Simulation summary

## HgMn(SeO4)2 [C2/m]
r2SCAN+U shifted to the HSE06 gap results
onset of direct absorption at 10 per μm: 4.37 eV

## juangodoyite Na2Cu(CO3)2 [P2_1/c], at a temperature of 300 K
r²SCAN results
heat capacity weighted anharmonic linewidth percent of frequency: 4.1

## tetragonal Y-Au-Zn-Ga compound YAuZnGa2 [I-4m2], Mössbauer signal from 197Au nuclei
r²SCAN results
quadrupole splitting (Au): -0.90 mm/s
field gradient Vzz (Au): -8.44 ×10²¹ V/m²
field gradient's asymmetry (Au): 0.00

## NbI3 [C2/c]
r2SCAN+rVV10 results
bulk over shear modulus: 1.38
longitudinal sound speed: 2.24 km/s
transverse sound speed: 1.36 km/s
mean sound speed: 1.50 km/s
Debye temperature: 135 K
minimum lattice thermal conductivity: 0.25 W/(m K)

## Ni2IrCu2Zn2 [C2/m]
r²SCAN results
quadrupole coupling size (Ir): 185 MHz
highest NQR line (Ir): 92.8 MHz

## V4Ni5 [I4/mmm]
r²SCAN results
Curie Weiss temperature: 1.7 K

## tetragonal Pd-Cu compound Pd4Cu [I4/mmm]
r2SCAN + spin-orbit coupling results
orbital moments (spins along [110], Cu): 0.002 μB

## KY2CuS4 [Cmcm]
GW (G0W0 from r2SCAN) results
theoretical band gap: 2.4 eV

## orthorhombic MgSe2O5 [Pbcn], vanadium dopant on a Mg site
r2SCAN with HSE06 band edges results
zero phonon line (hole capture at charge 0): 2.73 eV
relaxation energy (hole capture at charge 0): 0.86 eV
mean phonon energy (hole capture at charge 0): 74 meV
lower bound on the Huang Rhys factor (hole capture at charge 0): 11.5
classical barrier to nonradiative capture (hole capture at charge 0): 1.03 eV
emission peak if radiative (hole capture at charge 0): 1.87 eV

## monoclinic Ti2O2F3 [Cc]
r2SCAN+U results
gap slope with pressure: -17.1 meV/GPa
theoretical gap slope with log volume: 1.78 eV
theoretical least direct gap slope with log volume: 1.92 eV
log moment slope with log volume: 0.07

## orthorhombic lanthanum iridium selenide (La3IrSe2) [Fddd], Mössbauer signal from 193Ir nuclei
r2SCAN+rVV10 results
quadrupole splitting (Ir): -7.07 mm/s
field gradient Vzz (Ir): -44.9 ×10²¹ V/m²
field gradient's asymmetry (Ir): 0.36

## BaPtZn2 [R-3m]
r²SCAN results
field gradient Vzz (Pt): 17.5 ×10²¹ V/m²
field gradient's asymmetry (Pt): 0.00